{"compound": "AgCu2AsTe4", "space_group": "I-42m", "method": "SCAN+rVV10", "density of states within about 0.2 eV of the Fermi level [states/eV per atom]": 0.221}
{"compound": "SnPAsO6", "space_group": "P312", "method": "DFT-r2SCAN", "computed band gap [eV]": 2.85}
{"compound": "Hg5Se2Te3", "space_group": "R3m", "method": "MACE-MPA-0+D3(BJ) (machine-learned potential)", "shear modulus (Hill average) [GPa]": 12.28, "Young's modulus (Hill average) [GPa]": 33.43, "elastic constant C11 [GPa]": 63.67, "elastic constant C12 [GPa]": 33.16, "elastic constant C13 [GPa]": 26.50, "elastic constant C33 [GPa]": 62.14}
{"compound": "mercuric fluoride", "space_group": "Pnma", "method": "DFT-r2SCAN", "remark": "without LO-TO splitting", "highest zone-center phonon [cm⁻¹]": 384}
{"compound": "Sb3AsO4F4", "space_group": "P1", "method": "rVV10", "mean distance from Sb to its 3 nearest neighbours [Å]": 2.044}
{"compound": "CsZn2BO3Cl2", "space_group": "R32", "system": "-0.5% equibiaxial strain in (0001)", "method": "DFT-HSE06", "computed smallest direct gap [eV]": 5.964, "energy relative to the unstrained cell [meV/atom]": 0.362, "mean in-plane stress, positive in tension [GPa]": -0.494}
{"compound": "TaZrCGe", "space_group": "P-6m2", "system": "at the lattice parameters of HfZrCGe", "method": "DFT-HSE06", "density of states within about 0.2 eV of the Fermi level [states/eV per atom]": 0.500}
{"compound": "barium disulfide", "space_group": "I4/mcm", "method": "PBEsol on HSE06 bands with spin–orbit coupling", "electron mobility at 300 K (mean over directions) [cm²/(V s)]": 27.20, "electron mobility at 300 K (in the basal plane) [cm²/(V s)]": 19.75, "electron mobility at 300 K (along c) [cm²/(V s)]": 42.09, "electron mobility at 300 K (in the strained plane, on average) [cm²/(V s)]": 19.75, "electron mobility at 300 K (normal to the strained plane) [cm²/(V s)]": 42.09, "hole mobility at 300 K (mean over directions) [cm²/(V s)]": 26.07}